Calculated properties

Within PBEsol on HSE06 geometries, Al on Zr's site next to Y on Zr's site in HfZrO4 (Pc) (polar orthorhombic phase, Hf and Zr in alternate (001) planes, charge -1, spin 1/2, about C1 symmetry, nucleus: Zr with 7 O at 2.06 to 2.25 Å, 3.6 Å from the atom with the most spin) (remark: this charge is never the stable one; the isotropic part is numerically unsure by about 3 MHz; the isotropic part lacks core polarization) is found to have an isotropic component of the ⁹¹Zr hyperfine tensor of 5.79 MHz.
Within PBEsol on HSE06 geometries, a nearest-neighbor V<sub>O</sub>–Ti<sub>Zr</sub> pair in baddeleyite (zirconia) (charge +1, spin 1/2, on the O site with 3 Zr at a mean 2.09 Å, about C1 symmetry, nucleus: Zr with 7 O at 2.07 to 2.31 Å, 3.34 Å from the atom with the most spin) (remark: hardly checked against measurements for such a metal; the isotropic part is numerically unsure by about 3 MHz; the isotropic part lacks core polarization) is found to have an isotropic component of the ⁹¹Zr hyperfine tensor of -8.91 MHz.